Simulation summary

With HSE06 on r²SCAN+rVV10 geometries, we obtain for a substrate-free Hf0.5Zr0.5O2 film with a thickness of 8 cation layers, cut parallel to the (101) plane of the polar Pca21 crystal (polarization along c, alternating Hf and Zr planes, 1 O per 37 Å² cell on each surface replaced by 2 F each) (remark: not checked against measurements) a bulk energy difference ΔE, parent phase minus monoclinic (P21/c) phase of 66.5 meV per cation. Calculations on a C atom (in a molecule with no bond to the surface; bonded to H, C and N; one of 2 alike) of intact adsorbed imidazole on OH-terminated amorphous SiO2 (4.1 OH nm⁻²) (coverage 0.69 × 10¹⁴ cm⁻²) with r²SCAN ΔSCF on r²SCAN+rVV10 geometries (remark: its lab check passed, but had no case like this; one small patch, and a learned potential made the glass; the surface is metastable, as it has a lower form) yield a binding energy E_b of the carbon 1s level with respect to the vacuum level of the surface without adsorbates (calibrated to one measured line) of 290.78 eV. With PBEsol (partly with r²SCAN force constants) + T-matrix and Boltzmann transport, we obtain for an iron dopant on a zinc site in zinc indium gallium oxide ZnInGaO4 (space group R3m, no. 160) (modeled as ordered, 1 x 10^20 defects per cm^3 of charge +1 and 5 unpaired spins, ignoring phonon scattering by free carriers, mean over all directions) (remark: the same calculation in r2SCAN missed its lab check on dopants that give free carriers; leaves out scattering by the defect's spin or reorientation; the real, disordered material conducts heat much less well) a lattice thermal conductivity κ_L at 300 K in the mass-only approximation for defect scattering of 23.1 W m-1 K-1. With transition-state theory on optB88-vdW//r²SCAN+rVV10, we obtain for (cyclopentadienyl)tris(dimethylamido)hafnium adsorbed on a full inhibitor layer of N,N-dimethylaniline (bound by PhNMe2 → C8H10N* + ½ H2; 2.0 per nm²) on W(110) (clean surface) (1.48 nm² supercell, gas pressure 10 Pa) (remark: not checked against measurements; with estimated vibrations) a log10(equilibrium coverage) of the molecularly adsorbed species at 250 °C, as a fraction of sites and with reactions neglected of -5.5. With DFT-r2SCAN, we obtain for an O vacancy with added N near the interface of amorphous Al2O3 on amorphous InGaZnO4 (5.1 Å into the amorphous Al2O3 from interface 2) (remark: one site in one model; includes a wider rearrangement of the stack; a lower structure may be missing; not checked against measurements) a binding energy of N relative to a free N atom (positive if bound), charge state +2 before and after binding of 1.42 eV and an E_bind of N (isolated-atom reference, positive = stable against loss of the atom), E_F at the amorphous InGaZnO4 CBM of 2.09 eV. Calculations on an O atom (bonded to 1 Ga and 3 Zn; 3.89 Å from the defect) at interstitial H (charge -1; as H on metal; nearest metals Zn at 1.7 Å, In at 1.9 Å, Zn at 2.3 Å, Zn at 2.9 Å and Ga at 3.1 Å) in amorphous phase of In-Ga-Zn-O with 1:1:2 cation stoichiometry with HSE06 on r²SCAN geometries (remark: such values missed their lab check; a learned potential made the glass; usually not the lowest form at this charge; includes a lasting rearrangement of the glass) yield a ¹⁷O quadrupolar coupling constant C_Q of -1.21 MHz. Calculations on the transition state for MoOF4 + cyclo[OSiH2OSiH2OSiH2OSiH2] → MoO(OSiH2OSiH2OSiH2OSiH2F)F3 in the gas phase (singlet path; second reactant: a molecular model of a siloxane ring of four Si; surface modeled: silica) with ωB97X-V yield a breaking Mo–F bond length of 2.18 Å, a Mayer bond index of the breaking Mo···F bond of 0.29, a breaking Si–O bond length of 1.93 Å, a Mayer bond index of the breaking Si···O bond of 0.52, a forming Mo–O bond length of 2.01 Å and a Mayer bond index for the forming Mo-O bond of 0.55. Calculations on RuO4 adsorbed on Si(100)-(2×1):H with one H per dimer atom (1.18 nm² supercell, gas pressure 10 Pa) with transition-state theory on optB88-vdW//r²SCAN+rVV10 (remark: not checked against measurements; a lower, reacted state exists; an electron probably moves on adsorption) yield a log10(equilibrium coverage) of the molecularly adsorbed species at 250 °C, as a fraction of sites and with reactions neglected of -7.9. Calculations on the reaction CHO2* + H2O → HCOOH + OH* at a full inhibitor layer of HCOOH (bound by HCOOH → CHO2* + ½ H2; 6.7 per nm²) on Cu(111) (clean surface) (simulation cell cross-section 1.48 nm²) with rev-vdW-DF2//r²SCAN+rVV10 (remark: r2SCAN+rVV10 missed its lab check on layers' densities and losses) yield an E_TS − E(separated reactants) of -0.18 eV, a ΔE_r for forming the adsorbed products from the non-interacting reactants of -0.19 eV, a reaction energy including product desorption, relative to the separated reactants of 0.16 eV and a reaction energy for desorption of the gaseous product of 0.35 eV. With DD-PBE0 on HSE06 geometries, we obtain for a boron dopant on a silicon site neighboring a vacant carbon site in 4H-SiC (space group P6_3mc, no. 186) (4H polytype, charge 0, spin 1/2, on the hexagonal site of C and the quasi-cubic site of Si, about Cs symmetry, nucleus: Si with 3 C at 1.88 Å, with the most spin) a net spin within the atom's Voronoi cell of 0.392 electrons. Calculations on an F atom (bonded to Hf of the surface) of reacted SiF4 (split into F3Si (on Hf and O) and F (on Hf)) on HfO2(-111) (monoclinic, clean surface) (coverage 0.76 × 10¹⁴ cm⁻²) with PBEsol ΔSCF on r²SCAN+rVV10 geometries (remark: not checked against measurements; other products may be lower) yield a F 1s binding energy shift relative to F bonded to Si in gas-phase SiF4 of -5.25 eV. With rev-vdW-DF2//r²SCAN+rVV10, we obtain for an inhibitor layer of FC6H4NH2 (bound by FC6H4NH2 + OH* → C6H5NF* + H2O) on amorphous Al2O3 with 7.2 OH per nm² (1.11 nm² cell) (remark: r2SCAN+rVV10 missed its lab check on layers' densities and losses; one patch of a glass that a learned potential made; the full layer is unfavourable at 200 °C and 100 Pa; the slab has a lower form) a reaction energy per newly adsorbed molecule as the surface density rises from 2.7 to 3.6 molecules/nm² of 0.38 eV and a reaction energy per newly adsorbed molecule as the surface density rises from 3.6 to 4.5 molecules/nm² of 0.59 eV. Calculations on ZrF4 adsorbed on Si-terminated ZrSi2(021) (axes c < a < b) with optB88-vdW//rev-vdW-DF2 (remark: the same calculation in rev-vdW-DF2 missed its lab check) yield a chemisorption or physisorption energy (negative if bound) of -1.26 eV and a formation energy with Zr(s), HF(g) and H2(g) as reference states of -7.97 eV. Calculations on the Cu adatom on Al/Cu-terminated C2/m CuAl(20-1) (ideal cut, cell with β = 125°) with DFT-PBEsol (remark: the same calculation in r2SCAN missed its lab check on pure metals' adatoms; a lower path may exist; a lower form of the defect may exist; another, rearranged cut of this plane is lower; this ideal face wouldn't be stable in equilibrium) yield a migration barrier across [0-10] of 1.47 eV and an E_a of diffusion ⊥ [0-10], formation energy included, stoichiometric crystal at 300 °C of 1.70 eV. Calculations on the surface reaction CHCHCHC_ads → CCHCHC_ads + H_ads on single-crystal Rh(211) with harmonic transition-state theory on rev-vdW-DF2 (remark: this method missed its lab check on barriers) yield a log10 k_f(200 °C) in s⁻¹ of 6.8, a log10 k_f(300 °C) in s⁻¹ of 7.9, a log10 k_f(400 °C) in s⁻¹ of 8.8 and a log10 of the reverse rate constant in s⁻¹ at 300 °C, per site at unit coverages of 5.8. Calculations on Al at the Σ3 (111)[1-10] symmetric tilt grain boundary in bcc Mo (one solute atom per 0.69 nm²) with DFT-r2SCAN (remark: this method missed its lab check) yield a minimum segregation energy over all sites, relative to a substitutional site in bulk Mo (negative if bound) of -0.24 eV. With LC-ωPBE-D3(BJ)/SMD//B3LYP-D4, we obtain for Si(OH)2(NH2)(N(SiH3)2) + H2O → Si(OH)3(NH2) + SiH3(NHSiH3) (in water) (purely implicit solvation in pure water, undissociated molecules at 1 M) (remark: checked against only a few measurements) a Δ_rG(25 °C) of -34.6 kJ mol⁻¹. Calculations on Ru (space group P63/mmc) (under a constant hydrostatic tension of 2 GPa, in tension along [0001], other stresses relaxed, stress and strain counted from the hydrostatic state) with DFT-r2SCAN (remark: past the first instability in r2SCAN) yield a lateral strain normal to both the tensile axis and [2-1-10] at 22.5% elongation of -3.6 %. Calculations on tricarbonyl(trimethylenemethane)ruthenium adsorbed on a full inhibitor layer of 1-hexyne (bound by BuCCH → C6H9* + ½ H2; 5.6 per nm²), less one molecule per cell, on bare TiN(100) (1.78 nm² cell) with rev-vdW-DF2//r²SCAN+rVV10 (remark: not checked against measurements) yield a molecular ΔE_ads (negative for binding) of -0.47 eV. With rev-vdW-DF2, we obtain for Ag_Co in CoAl(110) (Al/Co-terminated, site depth 0.2 Å) a vertical position of Ag above the clean surface's outermost atoms of 0.32 Å, an off-centre displacement of the silver atom of 0.52 Å, a shortest d(Ag–Al) of 2.58 Å, a shortest d(Ag–Co) of 2.90 Å, a QTAIM charge of Ag of -1.06 e and a maximal displacement magnitude among host atoms of 0.13 Å. Calculations on an isolated neutral H–Lu atom pair (lowest electronic state found, unrestricted calculation) with scalar-relativistic r²SCAN yield a number of spin-up minus spin-down electrons with the atoms 1.3 Å apart of 0.00, a number of spin-up minus spin-down electrons with the atoms 1.4 Å apart of 0.00 and a number of spin-up minus spin-down electrons with the atoms 1.5 Å apart of 0.00. With PBE0-D3(BJ)//ωB97X-D3(BJ), we obtain for the gas-phase DEA channel ZrCl4(thf) + e⁻ → Cl⁻ + ZrCl3(thf) (thf: tetrahydrofuran) (remark: not checked against measurements) a thermochemical threshold E_th(0 K) of 1.18 eV. With PBE0-D3(BJ)//ωB97X-D3(BJ), we obtain for the MoHCl4···SiCl(CH3)3 product complex formed by gas-phase ligand exchange between MoCl5 and SiH(CH3)3 (S = 1/2) (remark: not checked against measurements) an enthalpy change from the free reactants at 298 K of -84.9 kJ mol⁻¹. With ωB97X-D3(BJ), we obtain for gaseous TiCl4 a μ of 0.00 D.